First-principles data

MgCdZn$_4$O$_6$ in P3m1, trigonal
functional: GGA-PBE
remark: doubtful: it includes the strain energy of another functional's geometry
formation enthalpy: -1.5 eV per atom

Zr$_2$NbMoN$_4$ in Pmm2, orthorhombic
functional: r2SCAN+rVV10
N(E) within ~0.4 eV of E$_F$: 0.370 states/eV per atom